Computed values

mBEEF run on tetragonal Ag2Ba2CoO2Se2 [No. 139] finished: magnetic moment = 0.30 μB/atom
PET-OMAD-S+D3(BJ) (machine-learned potential) run on KNaZn2As2 [P-3m1] finished: shear modulus (Hill average) = 29.74 GPa, Young's modulus (Hill average) = 71.70 GPa, elastic constant C11 = 133.7 GPa, elastic constant C12 = 39.57 GPa, elastic constant C13 = 15.36 GPa, elastic constant C33 = 36.58 GPa
rVV10 run on NiCoS2 [P-4m2], +0.5% uniaxial strain along [100] finished: magnetic moment = 0.00 μB/atom
GLLB-SC run on rhombohedral AlInSb2 [No. 160] finished: calculated smallest direct gap = 0.958 eV
optB88-vdW run on orthorhombic InN2Sc [No. 38] (remark: doubtful: it includes the strain energy of another functional's geometry) finished: formation energy = -1.00 eV/atom
PET-MAD-S 1.6 (machine-learned potential) run on orthorhombic Cd3HgSeTe3 [No. 38] finished: volume = 27.7 Å³/atom
PBEsol run on ZnYPd2 [P4/mmm] finished: elastic Debye temperature = 244.7 K
r2SCAN+D3(BJ) run on orthorhombic S [No. 67], under 2 GPa finished: calculated smallest direct gap = 1.003 eV
HSE06 run on orthorhombic Al3Ni [No. 47] finished: volume = 13.9 Å³/atom
PBEsol run on trigonal Hf2N3Na [No. 164], ε_biax = +1% in the (0001) plane finished: calculated band gap = 1.98 eV
HSE06 run on trigonal Cd3Hg2MgTe6 [No. 156] finished: calculated band gap = 0.84 eV
r2SCAN run on CN [Pnnm], -1% uniaxial strain along [010] finished: calculated band gap = 4.15 eV